DFT results

* free-standing rutile (P42/mnm) TiO2(100) slab with 6 cation layers, 2×2 cell, with 1 × (O replaced by 2 F) on each face per 54 Å² cell: LDA on r2SCAN+rVV10 geometries (remark: not checked against measurements; these methods wrongly put other TiO2 phases below rutile) energy relative to the bulk rutile (P42/mnm) phase and free HF and H2O at 0 K 165.9 meV per cation